Calculated properties

| Formula | Space group | System | Theory | Remark | Result |
|---|---|---|---|---|---|
| CaTiIrO6 | P-31c | - | r2SCAN | has imaginary modes | most imaginary phonon frequency -56 cm-1; highest phonon frequency 712 cm-1 |
| MgGa2TeO6 | C2/c | T = 300 K | r2SCAN | - | cubic forces at classical thermal displacements percent of harmonic 16; four phonon percent of heat carrying phonons scattering 4; tunnelling percent of conductivity 5 |
| Ca2Bi2O2S3 | C2/m | T = 300 K | r2SCAN | - | median speed (heat carriers along the worst direction) 1.5 km/s; median lifetime (heat carriers along the worst direction) 11 ps |
| α-silver antimony disulfide | C2/c | - | r2SCAN | - | isochoric specific heat at 298 K 0.318 J/(g K) |
| YVO3 | P6_3cm | - | r2SCAN+U | - | highest phonon frequency 758 cm-1; mean phonon frequency 340 cm-1; Debye temperature of the mean phonon frequency 653 K; widest phonon gap 0 cm-1; zero point energy 63.3 meV/atom; isochoric specific heat at 298 K 0.523 J/(g K) |
| HgSnS | Cmcm | - | r2SCAN+SOC | The undoped crystal's own electrons and holes change the coefficient by 10 μV/K or more up to 10²⁰ per cm³ at 300 K, up to 10²⁰ at 600 K and up to 10²⁰ at 900 K, and the second set's often at heavier doping and lower temperature too. Those values, of which some even have their sign reversed, hang on the overlap, and on giving electrons and holes the same relaxation time. r2SCAN can close a real gap. HSE06 gives these bands no gap | undoped conductivity over relaxation time (c, 300 K) 98 ×10¹⁸ per Ω m s; undoped conductivity over relaxation time (c, 600 K) 110 ×10¹⁸ per Ω m s; undoped conductivity over relaxation time (c, 900 K) 110 ×10¹⁸ per Ω m s |
| wurtzite-derived beryllium silicon nitride | - | - | r2SCAN | - | band edge's slope at 300 K (valence edge at a fixed lattice) 0.15 meV/K; band edge's zero point shift (valence edge at a fixed lattice) 245 meV; band edge's shift at 300 K (valence edge at a fixed lattice) 262 meV |
| BaSnTeO6 | P-31c | at 600 K | r2SCAN | - | lattice thermal conductivity 3.1 W/(m K); isotopically pure lattice thermal conductivity 3.2 W/(m K); lattice thermal conductivity in 100 nm grains 2.7 W/(m K); lattice thermal diffusivity 1.3 mm²/s; isochoric heat capacity 2.40 MJ/(m³ K); heat capacity weighted anharmonic linewidth percent of frequency 2.4 |
| C15 HfCo2 | Fd-3m | - | r2SCAN | - | mean phonon frequency (Hf) 110 cm-1; mean phonon frequency (Co) 216 cm-1 |
| Li2CuW2O8 | P-1 | - | r2SCAN | - | vibrational free energy (50 K) 73 meV/atom; vibrational free energy (100 K) 71 meV/atom; vibrational free energy (200 K) 63 meV/atom; vibrational free energy (298 K) 48 meV/atom; vibrational free energy (600 K) -34 meV/atom; vibrational free energy (1000 K) -196 meV/atom |
| HgZnTe2 | P-4m2 | holes | r2SCAN+SOC | The undoped crystal's own electrons and holes change the coefficient by 10 μV/K or more up to 10¹⁸ per cm³ at 600 K and up to 10¹⁹ at 900 K, and the second set's often at heavier doping and lower temperature too. Those values, of which some even have their sign reversed, hang on the gap, and on giving electrons and holes the same relaxation time. r2SCAN usually makes a gap too narrow. HSE06 gives these bands a gap of 0.67 eV | highest power factor over relaxation time (300 K) 4.8 ×10¹⁰ W/(m K² s); highest power factor over relaxation time (600 K) 15 ×10¹⁰ W/(m K² s); highest power factor over relaxation time (900 K) 28 ×10¹⁰ W/(m K² s) |
| zinc hydroxide phosphate | P-1 | T = 300 K | r2SCAN | - | lattice thermal conductivity (a) 3.9 W/(m K); lattice thermal conductivity (b) 4.1 W/(m K); lattice thermal conductivity (c) 3.0 W/(m K) |